According to DD-PBE0 on HSE06 geometries, a vacant nitrogen site complexed with a silicon substitutional on aluminum in aluminium nitride (charge +1, spin 1/2, about Cs symmetry, nucleus: Al with 3 N at 1.88 to 1.90 Å, 3.19 Å from the atom with the most spin, mean of 2 alike) (remark: the isotropic part lacks core polarization) has an isotropic ²⁷Al hyperfine coupling a of 86.8 MHz and an axial ²⁷Al hyperfine coupling b (A∥ = a + 2b) of 7.90 MHz.
At the PBEsol on HSE06 geometries level, a calcium substitutional on aluminum complexed with a carbon substitutional on aluminum in α-aluminium oxide (R$\bar{3}$c) (charge -1, spin 1/2, about C1 symmetry, nucleus: Al with 6 O at 1.80 to 2.10 Å, 3.16 Å from the atom with the most spin) (remark: the isotropic part lacks core polarization) shows an isotropic ²⁷Al hyperfine coupling a of 21.6 MHz and an axial ²⁷Al hyperfine coupling b (A∥ = a + 2b) of 1.84 MHz.